First-principles data

r2SCAN predicts that a (001)-oriented surface of orthorhombic Ca₂O₄Ti (Pbam, orthorhombic) has a surface energy of 1.1 J/m².

r2SCAN gives cubic AlMoRu₂ (Fm-3m, cubic) a density of 9.60 g/cm³, an energy above competing phases of 79 meV/atom, a cohesive energy of 5.81 eV/atom and a states at Fermi level of 0.62 per eV per atom.

r2SCAN gives orthorhombic O₁₂P₄Zr (Pbcn, orthorhombic) a volume of 13 Å³ per atom.

Experimentally, Co2Si (Pnma) has a density of 7.28 g/cm³ (C37). r2SCAN predicts that Co2Si (Pnma) has a density of 7.75 g/cm³, an energy above competing phases of 5 meV/atom, a cohesive energy of 5.00 eV/atom and a states at Fermi level of 0.47 per eV per atom.

r2SCAN gives a (01-18)-oriented surface of rhombohedral AlCo₈Zr₃ (R3m, rhombohedral) a surface energy of 2.4 J/m².

r2SCAN gives P at an interstitial site in monoclinic C₃TaTi₅ (C2/m, monoclinic) a binding energy of one added P atom of -0.03 eV, a volume that one added P atom takes up of 10.5 Å³ and a change of the cell's net moment with one P atom added of 0.00 μB.

RPBE gives the (111) surface of Fe2CoB2 (Cmmm) (slab: large) an adsorption energy of H by RPBE of -0.46 eV, an adsorption energy of Cl by RPBE of -0.89 eV and an adsorption energy of H less that of Cl by RPBE of 0.44 eV.

r2SCAN gives NaZnAs (P4/nmm) a shear modulus of 25 GPa and a Young's modulus of 64 GPa.

r2SCAN+rVV10 predicts that the (102) surface of Cu2CdSnTe4 (I-42m) (against: Si) has a semilocal ionisation energy of 4.82 eV and a semilocal electron affinity of 4.64 eV.

r2SCAN+rVV10 gives CsRb2Sb2Cl9 (P-3m1) a volume of 31 Å³ per atom.

r2SCAN gives cubic La₃₁Sr (Pm-3m, cubic) a formation energy of 0.0 eV per atom.

r2SCAN predicts that the (21-30) surface of Th5Pb3 (P63/mcm) has a surface energy of 1.2 J/m².

r2SCANh predicts that tetragonal Ga₂GeSe (I-42d, tetragonal) has a computed least direct gap of 1.34 eV, a density of 5.12 g/cm³ and an energy above competing phases of -9 meV/atom.

DD-r2SCANH with spin-orbit coupling predicts that triclinic AlCu₂InS₃Se (P1, triclinic) has an excess of the least direct gap over the band gap by DD-r2SCANH of 0.00 eV.

the study of a defect (r2SCAN, against HSE06's band edges) gives substitutional Hg on the Sb site in cubic La₃O₁₂Sb₅ (I-43m, cubic) a defect's formation energy in mid-gap, under the growth that favours it of 2.12 eV and a defect's formation energy in mid-gap on its cheapest site, under the growth that favours it of 2.12 eV.

As measured, Al2N2O3SiSr (P212121) has a density of 3.701 g/cm³ (orthorhombic, calculated from lattice parameters). r2SCAN gives orthorhombic Al₂N₂O₃SiSr (P2₁2₁2₁, orthorhombic) a density of 3.57 g/cm³, an energy above competing phases of 175 meV/atom and a cohesive energy of 5.91 eV/atom.